| Formula | Space group | System | Functional | Remark | Calculated band gap [eV] |
|---|---|---|---|---|---|
| RbMgCuTe2 | I-4m2 | +2% uniaxial strain along [110] | DD-RSH-CAM | - | 3.10 |
| cubic HfCa<sub>6</sub>S<sub>8</sub> | Fm-3m | +1.5% [111] uniaxial strain | DFT (r2SCAN) | - | 2.67 |
| tetragonal InPt<sub>2</sub>Y<sub>2</sub> | P4/mbm | - | rMS-RPBEl | - | 0.00 |
| trigonal Hg<sub>2</sub>CdMgTe<sub>4</sub> | P3m1 | - | HSE12 | - | 1.03 |
| monoclinic Sn<sub>4</sub>CuAuPd<sub>4</sub> | Pm | - | hybrid DFT (HSE06) | - | 0.00 |
| tetragonal NaK<sub>2</sub>GeOF<sub>5</sub> | I4mm | biaxially strained by +2.25% in the (110) plane, cell otherwise fixed | DFT (r2SCAN) | - | 4.06 |
| tetragonal MoHf<sub>8</sub> | I4/mmm | - | DFT (r2SCAN) | - | 0.00 |
| trigonal IrRuMoO<sub>6</sub> | P-3m1 | P-3m1-type order, 33% pairs of dissimilar atoms | PBEsol+DMFT | not the ground state | 0.00 |